Compound & Space group & Functional & Remark & Enthalpy of mixing ΔH_mix from the R-3m end members La2Pd and La2Co [meV/atom] \\
\hline
rhombohedral Pd3CoLa8 & R-3m, #166 & PBEsol & doubtful: the cell and its end members may not have kept one structure & -6.854 \\